Calculated properties

We ran BEEF-vdW on rescaled rev-vdW-DF2 geometries on B in place of one Si atom 2.7 Å below the Si-terminated hexagonal MoSi2(10-11) surface (remark: the same calculation in rev-vdW-DF2 missed its lab check on pure metals) and found that its ΔE for host + BH$_3$(g) → host with B in place of one Si + 3/2 H$_2$(g) + Si(s) is 0.56 eV and its energy of segregation from the corresponding site 4.5 Å deep to this site (negative if favorable) is 0.00 eV. We ran BEEF-vdW on rescaled rev-vdW-DF2 geometries on Al in place of one Rh atom 2.3 Å below the Al/Rh-terminated RhAl(110) surface (remark: the same calculation in rev-vdW-DF2 missed its lab check on pure metals) and found that its substitution energy E$_{sub}$ (Al on the Rh site, elemental solid reference states) is 1.95 eV. When one Br atom filling a single Si vacancy 3.3 Å beneath the Ni/Si-terminated (010) facet of NiSi (indexed with b < a < c) is calculated with BEEF-vdW on rescaled rev-vdW-DF2 geometries (remark: the same calculation in rev-vdW-DF2 missed its lab check on pure metals), the incorporation energy of Br in place of Si (Br supplied by gaseous HBr minus ½ H$_2$, displaced atom going to crystalline Si) is 3.34 eV and the energy of segregation from the corresponding site 5.0 Å deep to this site (negative if favorable) is -0.05 eV. We ran BEEF-vdW on rescaled rev-vdW-DF2 geometries on Al/Ir-terminated IrAl(110) with one Al atom 4.4 Å below the surface replaced by As (remark: the same calculation in rev-vdW-DF2 missed its lab check on pure metals) and found that its ΔE for host + AsH$_3$(g) → host with As in place of one Al + 3/2 H$_2$(g) + Al(s) is 2.75 eV. When substitutional In at a site 1.8 Å below the Ir(100) surface is calculated with rev-vdW-DF2 (remark: this method missed its lab check on pure metals; the real surface reconstructs, unlike this one), the ΔE for host + InH$_3$(g) → host with In in place of one Ir + 3/2 H$_2$(g) + Ir(s) is -1.29 eV and the energy of segregation from the corresponding site 3.8 Å deep to this site (negative if favorable) is 0.14 eV. When substitutional B at a site 4.4 Å below the W(110) surface (off-site relaxation of B) is calculated with RPBE on rescaled rev-vdW-DF2 geometries (remark: the same calculation in rev-vdW-DF2 missed its lab check on pure metals), the ΔE for host + BH$_3$(g) → host with B in place of one W + 3/2 H$_2$(g) + W(s) is 1.72 eV. We ran r2SCAN+rVV10 on rescaled rev-vdW-DF2 geometries on Si-doped Rh(110) (one substitutional Si in the topmost layer) (remark: the same calculation in rev-vdW-DF2 missed its lab check on pure metals) and found that its substitution energy E$_{sub}$ (Si on the Rh site, elemental solid reference states) is -2.41 eV and its energy of segregation from the corresponding site 5.2 Å deep to this site (negative if favorable) is -0.95 eV. When Si-terminated C49-TiSi$_2$(021) with one Ti atom 1.3 Å below the surface replaced by C (axes a < c < b, C relaxes off the site) is calculated with BEEF-vdW on rescaled rev-vdW-DF2 geometries (remark: the same calculation in rev-vdW-DF2 missed its lab check on pure metals; the real surface would probably be partly covered by its own adatoms), the ΔE for host + CH$_4$(g) → host with C in place of one Ti + 2 H$_2$(g) + Ti(s) is 4.79 eV and the energy of segregation from the corresponding site 4.5 Å deep to this site (negative if favorable) is -0.89 eV.